Simulation summary

| formula | symmetry | system | functional | remark | result |
|---|---|---|---|---|---|
| C | Fd-3m | Ga on C's site, charge +1, spin 1, about C3v symmetry, nucleus: C with 4 C at 1.49 to 1.56 Å, 1.49 Å from the atom with the most spin, mean of 3 alike | r2SCAN on HSE06 geometries | probably depends on the cell's size; in a test radical the isotropic part was over 25% off the all-electron value | isotropic HFCC for ¹³C -3.80 MHz; dipolar ¹³C hyperfine coupling constant T (A∥ = a$_{iso}$ + 2T) 1.04 MHz |
| 4H-carborundum | P6$_3$mc | Ti replacing Si complexed with As replacing Si, 4H polytype, charge 0, spin 1/2, on the hexagonal site of Si and the quasi-cubic site of Si, about Cs symmetry, nucleus: C with 3 Si at 1.83 to 1.84 Å and 1 Ti at 2.07 Å, 2.07 Å from the atom with the most spin | DD-PBE0 on HSE06 geometries | - | isotropic HFCC for ¹³C -8.79 MHz; dipolar ¹³C hyperfine coupling constant T (A∥ = a$_{iso}$ + 2T) 1.34 MHz; net spin within the atom's Voronoi cell 0.021 electrons |